Computed values

unsupported w-GaN(0001) film (P6_3mc, 6 cation layers), 2×2 cell, with 2 × (NH2⁻ added on the positive face and H⁺ added on the negative face) per 35 Å² cell by r2SCAN+rVV10 (remark: not checked against measurements) → film-center polar displacement along the bulk polar direction divided by the bulk polar displacement 86 %, magnitude of the cation off-centring relative to the anions, parallel to the surface, at the centre of the film 0.000 Å, polar displacement of cations relative to anions at the film center, toward the positive surface 0.550 Å
polar o-phase (Pca21) Hf0.5Zr0.5O2 (101) film with 4 layers of metal ions and vacuum on both sides, polar axis c, Hf and Zr in alternate planes, with 1 × (OH⁻ added on the positive face and H⁺ added on the negative face) per 37 Å² cell by r2SCAN+rVV10 (remark: not checked against measurements) → film-center polar displacement along the bulk polar direction divided by the bulk polar displacement 131 %, polar displacement of cations relative to anions at the film center, toward the positive surface 0.280 Å